Calculations on trigonal Al3InN2As2 [#156] (P3m1 chemical order, 22% hetero-pairs) with DFT-PBE yield a density of states within about 0.4 eV of the Fermi level of 0.098 states/eV per atom. With DFT (LDA), we obtain for MnZn3 [P4/mmm] (-0.8% biaxial strain in the (001) plane) a density of states within about 0.4 eV of the Fermi level of 0.404 states/eV per atom, a largest spin moment on one atom of 2.842 μB, an energy relative to the unstrained cell of 0.826 meV/atom and a mean in-plane stress, positive in tension of -1.274 GPa. As measured, unstrained MnZn3 (α) has an ordered moment of 2.5 μB (for Mn, neutron diffraction). With DFT (LDA), we obtain for orthorhombic ZrNbTi2O8 (zirconium niobium titanium oxide) [#21] ((010) plane strained biaxially by +2.4%, remaining dimensions unchanged) (remark: doubtful: the average over energy may be far from the value at the Fermi level itself, and can even change the other way) a density of states within about 0.4 eV of the Fermi level of 0.377 states/eV per atom. Calculations on rhombohedral RuCo2Ni2Si10 (ruthenium cobalt nickel silicide) [#166] (+1% isotropic strain within the (0001) plane) with DFT-PBE yield a density of states within about 0.4 eV of the Fermi level of 0.276 states/eV per atom.